low-density amorphous InGaZnO4 (5.24 g/cm³), In atom (bonded to 5 O; 3.65 Å from the defect) at an O vacancy holding one H (charge -1; as H on metal; the missing O was bonded to 2 In and 2 Zn; nearest metals Zn at 2.1 Å, In at 2.2 Å, In at 2.3 Å, Zn at 2.3 Å and Ga at 3.4 Å) by HSE06 on r²SCAN geometries (remark: such values missed their lab check, which had only other elements; a learned potential made the glass; it may ionize in a larger cell; metals trap two of the electrons, and in HSE06 such forms are almost never as stable as charge +1; the sign means little, as η is near 1) → quadrupole coupling C_Q of ¹¹⁵In 198 MHz